| compound | space group | system | method | computed band gap E<sub>g</sub> [eV] |
|---|---|---|---|---|
| SrMnTeO<sub>6</sub> | #149 | (11-20) face, 10.2 Å film | DFT (PBEsol) | 0.3 |
| Cu<sub>3</sub>Ru<sub>3</sub>Ir<sub>2</sub> | #164 | - | r2SCAN meta-GGA | 0.0 |